{"compound": "hafnia", "space_group": "Pca2_1", "system": "carbon substitutional on oxygen neighboring a silicon substitutional on hafnium (CO–SiHf), charge +4, at a 4-fold site of O, C1 symmetry", "method": "DFT-r2SCAN", "interatomic distance d_C–O from the defect C, averaged over 2 adjacent O atoms [Å]": 1.279, "interatomic distance d_Si–O from the defect Si, averaged over 2 adjacent O atoms [Å]": 1.665, "net spin magnetic moment [μB]": 0}
{"compound": "wz-AlN:B,La with 8.33% B and 8.33% La as percentages of all cation sites", "system": "stress-free, one quasi-random Al40B4La4N48 cell", "method": "HSE06 on r2SCAN+rVV10 geometries", "remark": "this method missed its lab check", "calculated VBM–CBM gap (counting any defect levels) [eV]": 3.76}
{"compound": "SiHCl3* → SiCl3* + H* on Si-terminated PtSi(011) (b < a < c) with 15.8 Si nm⁻² preadsorbed", "system": "1.58 nm² cell", "method": "rev-vdW-DF2", "remark": "this method missed its lab check on clean surfaces' barriers; the saddle has no imaginary mode on a rigid slab; the search may have missed a lower arrangement of the layer", "intrinsic activation energy of the surface step, from the adsorbed reactant [eV]": 0.66, "transition-state energy referenced to the vapor-phase reactant [eV]": 0.23}
{"compound": "gas-phase ion-pair formation e⁻ + MnCp(CO)2(CNMe) → MnCp(CO)2⁺ + CNMe⁻ (as loosely held pieces) + e⁻", "system": "CNMe: methyl isocyanide", "method": "PBE0-D3(BJ)//ωB97X-D3(BJ)", "remark": "not checked against measurements; the double hybrid and the other functionals disagree; a ground state's spin is unsure", "0 K thermochemical threshold energy [eV]": 9.03}